- KSmGeSe4 [P21]: r2SCAN+rVV10 energy separation between the two highest valence bands 0.08 eV
- cadmium indium fluoride (CdIn2F8) [C2/m]: r2SCAN energy separation between the two highest valence bands 0.25 eV
- SrGe2F6 [C2/c]: r2SCAN energy separation between the two highest valence bands 0.03 eV
- potassium thallium cadmium fluoride (KTlCdF6) [P312]: r2SCAN energy separation between the two highest valence bands 0.00 eV
- dolomite calcium magnesium carbonate [R-3]: r2SCAN energy separation between the two highest valence bands 0.01 eV
- C15H13N3O3 [P-1]: r2SCAN+rVV10 energy separation between the two highest valence bands 0.16 eV
- ordered Cs0.5Na0.5TcO4 [R-3m]: r2SCAN energy separation between the two highest valence bands 0.00 eV
- C6H17BClN [P2_1]: r2SCAN+rVV10 energy separation between the two highest valence bands 0.00 eV